Calculated properties

We ran HSE06 on the V(Si)–O(i) complex in 4H-SiC (4H host, h site of the Si sublattice, +1 charge state, spin-1/2, near-Cs symmetry) (remark: a lower, rearranged state exists) and found that its total spin-up minus spin-down population of the C atoms is 0.90 electrons, its total spin-up minus spin-down population of the O atoms is 0.04 electrons and its total spin-up minus spin-down population of the Si atoms is 0.06 electrons.